When Ag2CO3 (P21/m) is measured, the formation enthalpy is -506.14 kJ/mol (298 K). With DFT (r2SCAN), we obtain for Ag2CO3 (space group C2/c, #15) a formation energy of -0.80 eV per atom.

With r²SCAN+rVV10, we obtain for MnIrSb6 (space group C2/m) a formation energy of -0.20 eV per atom.

With r²SCAN+rVV10, we obtain for TlMgPuBr6 (space group P-31c, #163) a formation energy of -1.60 eV per atom.

With r²SCAN+rVV10, we obtain for Li2CuIBr2 (space group Cmc2_1, #36) a formation energy of -1.15 eV per atom.

Calculations on La2RhAu3Al4 (space group P-4m2, #115) with DFT (r2SCAN) yield a formation energy of -0.84 eV per atom.

With r²SCAN+rVV10, we obtain for LaY4Te6 (space group Cmcm, #63) a formation energy of -1.68 eV per atom.

When AuSb2 (Pa-3) is measured, the formation enthalpy is -19.5 kJ/mol (298 K). With r²SCAN+rVV10, we obtain for AuSb2 (space group Cmcm, #63) a formation energy of -0.01 eV per atom.

Calculations on LaCuGa (space group P6_3/mmc, #194) with DFT (r2SCAN) yield a formation energy of -0.47 eV per atom.

With r²SCAN+U, we obtain for Pb2MnO4 (space group P-42_1c, #114) a formation energy of -1.59 eV per atom.

Calculations on CdIr2S4 (space group Fd-3m, #227) with DFT (r2SCAN) yield a formation energy of -0.61 eV per atom.

Calculations on C12H22CoO6 (space group P-1, #2) with r²SCAN+rVV10 yield a formation energy of -0.41 eV per atom.

Calculations on Y2MnCo2 (space group Immm, #71) with DFT (r2SCAN) yield a formation energy of -0.08 eV per atom.

With DFT (r2SCAN), we obtain for K2PdCl2F4 (space group I4/mmm, #139) a formation energy of -1.99 eV per atom.

With DFT (r2SCAN), we obtain for Ca5InGa4 (space group P4/mmm, #123) a formation energy of -0.50 eV per atom.

Calculations on Sc5Mg2RuIr2 (space group P4/mbm, #127) with DFT (r2SCAN) yield a formation energy of -0.55 eV per atom.

Calculations on Ni2S (space group Cmc2_1, #36) with DFT (r2SCAN) yield a formation energy of -0.29 eV per atom.

Calculations on Sr2Pd3In (space group P6_3/mmc, #194) with DFT (r2SCAN) yield a formation energy of -0.65 eV per atom.

With DFT (r2SCAN), we obtain for VW6Cr (space group Cmmm, #65) a formation energy of 0.02 eV per atom.

With DFT (r2SCAN), we obtain for NdMgPt (space group P-62m, #189) a formation energy of -0.95 eV per atom.

With DFT (r2SCAN), we obtain for La2RhCu (space group Amm2) a formation energy of -0.48 eV per atom.

Calculations on Cs2Gd6N2Te7 (space group C2/m, #12) with r²SCAN+rVV10 yield a formation energy of -1.73 eV per atom.

With DFT (r2SCAN), we obtain for Y2InSn (space group Amm2, #38) a formation energy of -0.76 eV per atom.

With DFT (r2SCAN), we obtain for Ca4Co3C5 (space group P-1, #2) a formation energy of -0.14 eV per atom.

Calculations on Y4GePS2 (space group P2/m, #10) with DFT (r2SCAN) yield a formation energy of -1.93 eV per atom.